crystal & space group & theory & result \\
\hline
K3NaU2Te6 & C2/m & r2SCAN+rVV10 & mean Bader charge (K) 0.79 e; mean Bader charge (Na) 0.85 e; mean Bader charge (U) 1.79 e; mean Bader charge (Te) -1.13 e \\
Zn$_{2}$(O$_{2}$)F$_{4}$ & C2/m, no. 12 & DFT-HSE06 & sizes of the largest moments within atomic spheres (O) 0.57 μB \\